Q: What does DD-r2SCAN give for N on O's site in rhombohedral LaAlO3 in R-3c (in its lowest form at each charge) (remark: rough, as the host's stress is far from linear; the supercell may bias an open shell's anisotropy; not checked against measurements)?
A: The formation energy sensitivity to equibiaxial tensile strain in the (001) plane for the defect with charge 0, ∂E_form/∂ε is -55 meV/%, the minimum ∂E_form/∂ε over orientations, uniaxial tension along [100] with lateral relaxation, charge state 0 is -56 meV/% and the strain sensitivity of the defect formation energy under [100] uniaxial tensile stress, signed maximum over orientations (q = 0) is 18 meV/%.

Task: estimate the DFT-HSE06 result for N on O's site next to N on O's site in α-Al2O3 in R-3c (in its lowest form at each charge) (remark: the supercell may bias an open shell's anisotropy; not checked against measurements).
Answer: gradient of formation energy against tensile biaxial strain, (001) plane, charge +2, p-type limit (E_F at VBM) -93 meV/%, lowest slope of formation energy vs. tensile strain among defect orientations, uniaxial stress along [100], charge +2, Fermi level at the valence band maximum -62 meV/% and max. dE_f/dε over orientations (uniaxial stress ∥ [100], tensile ε > 0, q = +2, E_F = E_VBM) -16 meV/%

Task: estimate the DFT-HSE06 result for the N_{O}-F_{O} associate in ordered Hf₀.₅Zr₀.₅O₂ in Pc (ordered alloy, ground-state structure in each charge state) (remark: the supercell may bias an open shell's anisotropy; not checked against measurements).
Answer: gradient of formation energy against tensile biaxial strain, (001) plane, charge -1, p-type limit (E_F at VBM) -44 meV/% and strain coefficient of the formation energy for uniaxial stress along [100], tension positive, charge state q = -1, E_F = VBM 29 meV/%

Task: estimate the DFT-r2SCAN result for Ag on Ga's site in InGaZnO4 in P2/m (with its cations ordered, in its lowest form at each charge) (remark: the supercell may bias an open shell's anisotropy; not checked against measurements).
Answer: gradient of formation energy against tensile biaxial strain, (001) plane, charge -1, p-type limit (E_F at VBM) -181 meV/% and strain coefficient of the formation energy for uniaxial stress along [100], tension positive, charge state q = -1, E_F = VBM -31 meV/%

Task: estimate the DD-r2SCAN result for the La_{Hf} defect in hafnon (hafnium orthosilicate) (ground-state configuration in each charge state) (remark: the supercell may bias an open shell's anisotropy; not checked against measurements).
Answer: formation energy sensitivity to equibiaxial tensile strain in the (001) plane for the defect with charge 0, ∂E_form/∂ε -344 meV/%, minimum ∂E_form/∂ε over orientations, uniaxial tension along [100] with lateral relaxation, charge state 0 -171 meV/% and strain sensitivity of the defect formation energy under [100] uniaxial tensile stress, signed maximum over orientations (q = 0) -154 meV/%

Q: What does DFT-r2SCAN give for interstitial H next to interstitial O in monoclinic HfO2 in P21/c (in its lowest form at each charge) (remark: the pair may not be bound; the supercell may bias an open shell's anisotropy; not checked against measurements)?
A: The gradient of formation energy against tensile biaxial strain, (001) plane, charge +2, p-type limit (E_F at VBM) is -84 meV/% and the strain coefficient of the formation energy for uniaxial stress along [100], tension positive, charge state q = +2, E_F = VBM is -4 meV/%.

Q: What does DFT-r2SCAN give for the B_{Si}-B_{Si} associate in β-silicon nitride in P6₃/m (ground-state configuration in each charge state) (remark: the supercell may bias an open shell's anisotropy; not checked against measurements)?
A: The gradient of formation energy against tensile biaxial strain, (001) plane, charge -1, p-type limit (E_F at VBM) is 280 meV/%, the lowest slope of formation energy vs. tensile strain among defect orientations, uniaxial stress along [100], charge -1, Fermi level at the valence band maximum is 74 meV/% and the max. dE_f/dε over orientations (uniaxial stress ∥ [100], tensile ε > 0, q = -1, E_F = E_VBM) is 92 meV/%.

Task: estimate the DFT-HSE06 result for the Hg_{Ga} defect in β-gallium(III) oxide in C2/m (ground-state configuration in each charge state) (remark: the supercell may bias an open shell's anisotropy; not checked against measurements).
Answer: gradient of formation energy against tensile biaxial strain, (001) plane, charge +1, p-type limit (E_F at VBM) -152 meV/% and strain coefficient of the formation energy for uniaxial stress along [100], tension positive, charge state q = +1, E_F = VBM -19 meV/%

Q: What does DFT-HSE06 give for a vanadium-on-La substitution in hexagonal lanthana (ground-state configuration in each charge state) (remark: the supercell may bias an open shell's anisotropy; not checked against measurements)?
A: The formation energy sensitivity to equibiaxial tensile strain in the (001) plane for the defect with charge 0, ∂E_form/∂ε is 159 meV/% and the dE_f/dε (uniaxial stress ∥ [100], tensile ε > 0, q = 0) is 27 meV/%.

Q: What does DFT-r2SCAN give for the V_{O}-Mg_{Si} associate in low quartz (silicon dioxide) (ground-state configuration in each charge state) (remark: the supercell may bias an open shell's anisotropy; not checked against measurements)?
A: The gradient of formation energy against tensile biaxial strain, (001) plane, charge -1, p-type limit (E_F at VBM) is -92 meV/%, the lowest slope of formation energy vs. tensile strain among defect orientations, uniaxial stress along [100], charge -1, Fermi level at the valence band maximum is -66 meV/% and the max. dE_f/dε over orientations (uniaxial stress ∥ [100], tensile ε > 0, q = -1, E_F = E_VBM) is 1 meV/%.

Q: What does DFT-HSE06 give for the V_{O}-B_{Mg} associate in magnesia (MgO) (ground-state configuration in each charge state) (remark: not checked against measurements)?
A: The minimum dE_f/dε over defect orientations for biaxial tensile strain in the (001) plane, q = +3, E_F at the VBM is -210 meV/%, the (dE_f/dε_∥)_max over orientations, (001) biaxial strain, tension positive, q = +3, E_F = E_VBM is -114 meV/%, the lowest slope of formation energy vs. tensile strain among defect orientations, uniaxial stress along [110], charge +3, Fermi level at the valence band maximum is -122 meV/% and the max. dE_f/dε over orientations (uniaxial stress ∥ [110], tensile ε > 0, q = +3, E_F = E_VBM) is -35 meV/%.

Q: What does DFT-r2SCAN give for the Ge_{Ti} defect in anatase titania in I4₁/amd (ground-state configuration in each charge state) (remark: the supercell may bias an open shell's anisotropy; not checked against measurements)?
A: The gradient of formation energy against tensile biaxial strain, (001) plane, charge +1, p-type limit (E_F at VBM) is 52 meV/%, the lowest slope of formation energy vs. tensile strain among defect orientations, uniaxial stress along [100], charge +1, Fermi level at the valence band maximum is 11 meV/% and the max. dE_f/dε over orientations (uniaxial stress ∥ [100], tensile ε > 0, q = +1, E_F = E_VBM) is 31 meV/%.